Calculated properties

Compound, Symmetry, System, Functional, Remark, Result
Ag1 Au2, P-3m1, "(0001) facet, slab thickness = 14.1 Å", r²SCAN+rVV10, doubtful: it includes the strain energy of another functional's geometry, surface energy per unit area 1.04 J/m²
C1 Ge1 Si4, Pm, "Sb on the Si site (Sb_Si) (site 7 of 8), sublattice concentration 1/24", PBEsol, -, unit-cell parameter a 7.516 Å; b 3.171 Å; c 8.551 Å; ⟨d_NN⟩ at the dopant site 2.250 Å; volume change per atom 1.173 %
In2 Mn1 O6 Ti1, P-6m2, "Sn on the In site (Sn_In), sublattice concentration 1/6", LDA, -, substitutional energy 0.52 eV
Mg1 O1 S4 Zn4, Imm2, -, PBEsol, -, "relative permittivity ε_r (electronic contribution, averaged over directions) 5.657; n_avg (long-wavelength limit, mean over directions) 2.378"
NbTi3O8, Cmmm, "neutral O vacancy (site 3 of 3), 24-atom cell", r2SCAN, "doubtful: the average over energy may be far from the value at the Fermi level itself, and can even change the other way", "near-Fermi-level density of states (DOS, window half-width ≈ 0.4 eV) 0.467 states/eV per atom"
CdPbSn2Cl8, -, sheet, HSE06@PBE, -, calculated bandgap 3.64 eV
Li2TaNbO6, R3, -, PET-OMat-S (machine-learned potential), -, volume 10.9 Å3/atom
Al2 C1 Hf6 N1, C2/m, "neutral Al antisite on the Hf site (Al_Hf) (next to 1 C and 1 N), cell size N_atoms = 30", PBE, -, "near-Fermi-level density of states (DOS, window half-width ≈ 0.4 eV) 0.541 states/eV per atom"